When cubic Pt6AuBi [Fm-3m, No. 225] is calculated with HSE, the ΔHf is -0.08 eV per atom.
When trigonal InGa2Al3Sb6 [P3m1, No. 156] (external pressure of 2 GPa) is calculated with MACE-MPA-0 (machine-learned potential) (remark: without LO-TO splitting), the highest phonon wavenumber at q = 0 (without LO–TO splitting) is 304 1/cm.
We ran AM05 on orthorhombic PtAu5 [Cmmm, No. 65] (-3.6% biaxial strain in (100), no Poisson relaxation) and found that its electronic density of states near the Fermi level (within about 0.2 eV) is 0.295 states/eV per atom.
We ran GGA-PBEsol on tetragonal Hf2CuRh [P4/mmm, No. 123] and found that its bulk modulus is 165 GPa.
When orthorhombic MoPt2 [Immm, No. 71] (under uniaxial strain of -3% in the [010] direction) is calculated with OFR2, the electronic density of states near the Fermi level (within about 0.2 eV) is 0.607 states/eV per atom, the Fermi velocity averaged over the Fermi surface is 5.161 10⁵ m/s, the strain energy Es is 11.16 meV/atom and the axial stress under uniaxial loading (tensile positive) is -7.804 GPa.
We ran GGA-PBEsol on tetragonal MgRh2PtB [P4/mmm, No. 123] and found that its C33 is 428.8 GPa, its C44 is 61.43 GPa, its direction-averaged Drude plasma frequency is 4.057 eV, its in-plane Drude plasma frequency is 4.237 eV, its intraband plasma energy for polarisation parallel to the c axis is 3.671 eV and its ⟨ρλ⟩ (orientational average) is 10.65 10⁻¹⁶ Ω m².
When rhombohedral NbInO2 [R-3m, No. 166] (lattice fixed to that of VInO2) is calculated with GGA-PBEsol (remark: without LO-TO splitting), the highest phonon wavenumber at q = 0 (without LO–TO splitting) is 547 1/cm.
We ran r²SCAN on TaRu4Al3 [P4/mmm] and found that its electronic density of states near the Fermi level (within about 0.2 eV) is 0.512 states/eV per atom.
When trigonal BaLaNi2Sb2 [P-3m1, No. 164] is calculated with r²SCAN, the lowest optical-branch frequency at the BZ center (negative for an imaginary mode) is 67.52 1/cm.
When monoclinic In4AlGaN6 [Pm, No. 6] is calculated with HSE, the lowest optical-branch frequency at the BZ center (negative for an imaginary mode) is 82.58 1/cm.
We ran r²SCAN on monoclinic InAlGaP3 [Cc, No. 9] and found that its average high-frequency dielectric constant is 8.733 and its direction-averaged n(0) is 2.955.
When Sr4SSe3 [P4/mmm] is calculated with PET-OMat-S (machine-learned potential) (remark: without LO-TO splitting), the highest phonon wavenumber at q = 0 (without LO–TO splitting) is 215 1/cm.
We ran HSE on hexagonal VPdSi [P6_3/mmc, No. 194] and found that its volume per atom is 14.2 A^3/atom.
When hexagonal Co2Mn3O8 [P6_3mc, No. 186] is calculated with SevenNet-l3i5 (machine-learned potential) (remark: not the ground state), the Voigt–Reuss–Hill shear modulus is 40.37 GPa, the Hill-averaged Young's modulus is 108.9 GPa, the C11 is 219.9 GPa, the C12 is 108.2 GPa, the C13 is 79.76 GPa and the C33 is 143.0 GPa.
When rhombohedral Ga2Al2AsSb3 [R3m, No. 160] is calculated with GGA-PBEsol, the lowest optical-branch frequency at the BZ center (negative for an imaginary mode) is 37.93 1/cm.
We ran PET-OMAD-S (machine-learned potential) on rhombohedral RbLaSeTe [R3m, No. 160] and found that its bulk modulus is 28 GPa.